Calculated properties

R3̄m NaLuS₂(101̄4) with a Fm3̄m RbF(100) overlayer
functional: r2SCAN+rVV10 with HSE06 band edges
valence offset (film less substrate): -4.67 eV
conduction offset (film less substrate): -0.179 eV

Pnma CsPbBr₃(010) with a R3̄m RbTmO₂(101̄4) overlayer
functional: r2SCAN+rVV10 with HSE06 band edges
remark: 4f levels left out
valence offset (film less substrate): -0.938 eV
conduction offset (film less substrate): 2.51 eV

Pna2₁ ZnGeN₂(010) with a F4̄3m ZnS(100) overlayer
functional: r2SCAN+rVV10 with HSE06 band edges
valence offset (film less substrate): -0.198 eV
conduction offset (film less substrate): -0.0587 eV

P6₃/mmc CuAlO₂(101̄0) with a Cmcm Sr₂Ta₂O₇(010) overlayer
functional: r2SCAN+rVV10 with HSE06 band edges
valence offset (film less substrate): -3.10 eV
conduction offset (film less substrate): -2.24 eV

P4₁2₁2 TeO₂(101) with a P6₃/mmc WSe₂(0001) overlayer
functional: r2SCAN+rVV10 with HSE06 band edges
valence offset (film less substrate): 1.88 eV
conduction offset (film less substrate): -0.826 eV

Pna2₁ ZnSiN₂(100) with a Pnma Li₃PO₄(100) overlayer
functional: r2SCAN+rVV10 with HSE06 band edges
valence offset (film less substrate): -3.08 eV
conduction offset (film less substrate): 0.00198 eV

F4̄3m SiGe(110) with a Fm3̄m ThO₂(110) overlayer, coincidence cell 2
functional: r2SCAN+rVV10 with HSE06 band edges
valence offset (film less substrate): -2.76 eV
conduction offset (film less substrate): 2.26 eV

R3̄m BaSiF₆(101̄0) with a R3̄c Al₂O₃(011̄2) overlayer, coincidence cell 2
functional: r2SCAN+rVV10 with HSE06 band edges
valence offset (film less substrate): 2.86 eV
conduction offset (film less substrate): 0.738 eV

P4₂/nmc HfO₂(100) with an Ia3̄ In₂O₃(110) overlayer
functional: r2SCAN+rVV10 with HSE06 band edges
valence offset (film less substrate): -0.0145 eV
conduction offset (film less substrate): -3.72 eV

F-43m CuI(100) on Pnnm RuP2(101)
functional: r2SCAN+rVV10 with HSE06 band edges
valence offset (film less substrate): -0.254 eV
conduction offset (film less substrate): 1.26 eV

Fddd Sc₂Se₃(001) with a Fm3̄m NaCl(100) overlayer, coincidence cell 2
functional: r2SCAN+rVV10 with HSE06 band edges
valence offset (film less substrate): -3.47 eV
conduction offset (film less substrate): 1.97 eV

P4/nmm BiOBr(001) on P-3m1 MgBr2(0001)
functional: r2SCAN+rVV10 with HSE06 band edges
valence offset (film less substrate): 0.120 eV
conduction offset (film less substrate): -2.54 eV

Pnnm FeAs₂(101) with a Pnnm RuP₂(101) overlayer
functional: r2SCAN+rVV10 with HSE06 band edges
valence offset (film less substrate): 0.0315 eV
conduction offset (film less substrate): -0.246 eV

I4̄2d CuAlS₂(110) with an I4̄2d CuGaS₂(110) overlayer
functional: r2SCAN+rVV10 with HSE06 band edges
valence offset (film less substrate): 0.313 eV
conduction offset (film less substrate): -0.639 eV

P-4m2 InGaAs2(100) [zincblende (110)] on P63/m Ba4Ta2O9(10-10)
functional: r2SCAN+rVV10 with HSE06 band edges
valence offset (film less substrate): 1.69 eV
conduction offset (film less substrate): -3.35 eV

I4/mmm OsAl₂(101) with a Fm3̄m CaF₂(110) overlayer
functional: r2SCAN+rVV10 with HSE06 band edges
valence offset (film less substrate): -6.67 eV
conduction offset (film less substrate): 1.78 eV

Fm3̄m CdF₂(110) with a P4₂/mnm MgF₂(110) overlayer
functional: r2SCAN+rVV10 with HSE06 band edges
valence offset (film less substrate): -0.650 eV
conduction offset (film less substrate): 3.76 eV

Cmc2₁ Cs₂S₃(110) with a Fm3̄m CaF₂(111) overlayer
functional: r2SCAN+rVV10 with HSE06 band edges
valence offset (film less substrate): -5.28 eV
conduction offset (film less substrate): 1.80 eV

F4̄3m BP(110) with a Fd3̄m Si(110) overlayer
functional: r2SCAN+rVV10 with HSE06 band edges
valence offset (film less substrate): -0.0332 eV
conduction offset (film less substrate): -0.868 eV

Fm-3m CaF2(110) on Pnma CaTiO3(001)
functional: r2SCAN+rVV10 with HSE06 band edges
valence offset (film less substrate): -2.15 eV
conduction offset (film less substrate): 3.42 eV

Fm-3m PbS(100) on Cmcm SnSe(010)
functional: r2SCAN+rVV10 with HSE06 band edges
valence offset (film less substrate): -0.159 eV
conduction offset (film less substrate): -0.206 eV

P2/c NiWO4(010) on Cmc21 Si2N2O(010)
functional: r2SCAN+rVV10 with HSE06 band edges
valence offset (film less substrate): -1.47 eV
conduction offset (film less substrate): -4.23 eV

Pbcn MgTe₂O₅(001) with a Fm3̄m BaF₂(110) overlayer
functional: r2SCAN+rVV10 with HSE06 band edges
valence offset (film less substrate): -3.45 eV
conduction offset (film less substrate): 2.11 eV

R3̄ BaSnF₆(101̄0) with a Fm3̄m Ar(100) overlayer
functional: r2SCAN+rVV10 with HSE06 band edges
valence offset (film less substrate): 0.0735 eV
conduction offset (film less substrate): 2.73 eV

C2/c BiO₂(100) with a Pm3̄m LaAlO₃(110) overlayer
functional: r2SCAN+rVV10 with HSE06 band edges
valence offset (film less substrate): 0.301 eV
conduction offset (film less substrate): 2.86 eV

P4mm PbTiO3(100) on P42/nmc HgI2(001)
functional: r2SCAN+rVV10 with HSE06 band edges
valence offset (film less substrate): 0.143 eV
conduction offset (film less substrate): 1.23 eV

F4̄3m BeS(111)A with a F4̄3m BAs(111)B overlayer, coincidence cell 4
functional: r2SCAN+rVV10 with HSE06 band edges
valence offset (film less substrate): 2.02 eV
conduction offset (film less substrate): -0.308 eV

C2/m Sc₂Si₂O₇(010) with a Fm3̄m NaF(100) overlayer, coincidence cell 2
functional: r2SCAN+rVV10 with HSE06 band edges
valence offset (film less substrate): -1.85 eV
conduction offset (film less substrate): 0.602 eV

R3̄c AlF₃(0001) with a P6₃/mmc BN(0001) overlayer, coincidence cell 2
functional: r2SCAN+rVV10 with HSE06 band edges
valence offset (film less substrate): 8.33 eV
conduction offset (film less substrate): 3.10 eV

I4/mmm Rb₂CaH₄(001) with a Cmce Ba₅Sb₄(100) overlayer, coincidence cell 2
functional: r2SCAN+rVV10 with HSE06 band edges
valence offset (film less substrate): 1.91 eV
conduction offset (film less substrate): -1.80 eV

I4̄3d Bi₄Ge₃O₁₂(110) with an I23 Bi₁₂GeO₂₀(110) overlayer
functional: r2SCAN+rVV10 with HSE06 band edges
valence offset (film less substrate): 0.217 eV
conduction offset (film less substrate): -0.994 eV

I4̄2d AgGaS₂(101) with a Fd3̄m Ge(110) overlayer
functional: r2SCAN+rVV10 with HSE06 band edges
valence offset (film less substrate): 1.58 eV
conduction offset (film less substrate): -0.0232 eV